formula & space group & case & method & average volume per atom [Å3/atom] \\
\hline
rhombohedral BiK2CsF6 & R3 & at p = 1.5 GPa & DFT (r2SCAN) & 20.3 \\
La2NiSi3 & Pmm2 & - & SevenNet-l3i5 (machine-learned potential) & 21.0 \\
triclinic Cs2SeSO5 & P1 & - & DFT-PBEsol & 23.7 \\
monoclinic GaAlBaO4 & Cc & - & MACE-MPA-0 (machine-learned potential) & 16.0 \\
ScSiSe3 & R-3 & - & r²SCAN+D3(BJ) & 24.2 \\
tetragonal GaZn2PN4 & I-4 & biaxially strained by +2% in the (001) plane & hybrid DFT (HSE06) & 10.8 \\
cubic CuHg3 & Pm-3m & - & DFT (r2SCAN) & 20.0 \\
trigonal HfCu2P2 & P-3m1 & - & r²SCAN+rVV10 & 15.1 \\
rhombohedral CoPtO2 & R-3m & biaxially strained by +1.2% in the (0001) plane & PET-MAD-S 1.6 (machine-learned potential) & 10.4 \\
orthorhombic Al6IrCo2Ti3 & Cmmm & - & MS0 & 14.1 \\
monoclinic NbTaLa2Se8 & C2 & - & BEEF-vdW & 27.5 \\
rhombohedral Au3Sr2Ge & R-3m & - & HISS & 22.9 \\
Mo3Ir & Pm-3n & -2% uniaxial strain along [111] & DFT-PBEsol & 15.0 \\
monoclinic Zn2HgS3 & C2 & - & DFT (r2SCAN) & 19.8 \\
Sr4N2HBr & R-3m & - & PET-OMAD-S+D3(BJ) (machine-learned potential) & 20.5 \\
Ga7NP6 & I-4m2 & - & PET-OMAD-S (machine-learned potential) & 18.6 \\